Calculated properties

| Crystal | Space group | System | Functional | Remark | Result | lab value |
|---|---|---|---|---|---|---|
| trigonal CaCdS₃Zn | P3m1 | +2% biaxial strain parallel to (0001) | PBE | - | energy relative to the unstrained cell 4.632 meV/atom; mean in-plane stress, positive in tension 1.543 GPa | - |
| monoclinic ordered TiSi₀.₅Ge₀.₅ | C2/m | - | PET-MAD-S 1.6 (machine-learned potential) | - | bulk modulus 123 GPa | - |
| monoclinic silver chromite (AgCrO₂) | C2/m | -1% biaxial strain parallel to (100) | PBEsol | - | calculated band gap 0.70 eV | unstrained AgCrO2 (R-3m): band gap 1.68 eV |
| orthorhombic perovskite barium titanate | - | +3% biaxial strain parallel to (001) | LDA | - | energy relative to the unstrained cell 24.30 meV/atom; mean in-plane stress, positive in tension 10.02 GPa | - |
| trigonal lanthanum yttrium oxide (LaYO₃) | P3m1 | -2.4% biaxial strain parallel to (0001) | rev-vdW-DF2 | - | energy relative to the unstrained cell 14.85 meV/atom; mean in-plane stress, positive in tension -6.682 GPa | - |
| trigonal CoO₆Zn₅ | P3m1 | - | PBE | doubtful | density of states within about 0.4 eV of the Fermi level 0.156 states/eV per atom; spin polarisation near the Fermi level -87.96 % | - |
| orthorhombic ordered Sn₀.₅Si₁.₅GeC | Amm2 | - | PET-OMat-S (machine-learned potential) | - | energy of formation 0.41 eV per atom | - |
| monoclinic MgO₆Sn₅ | Cm | - | WC | - | calculated smallest direct gap 1.218 eV | - |
| AgCoFeF6 | P42nm | - | r2SCAN | - | net moment 0.22 μB per atom | - |
| Ba2PVO6 | P4/mmm | - | r2SCAN | - | net moment 0.18 μB per atom | - |
| tetragonal Ca₂Pb₃Si₃ | P4̄m2 | - | PET-MAD-S 1.6 (machine-learned potential) | - | lowest optical phonon at the zone centre (negative if imaginary) -143.2 cm⁻¹ | - |
| hexagonal InMo₃Se₃ | P6₃/m | +1.5% [112̄0] uniaxial strain | PET-OMat-S (machine-learned potential) | - | energy relative to the unstrained cell 0.231 meV/atom; uniaxial stress, positive in tension 0.253 GPa | - |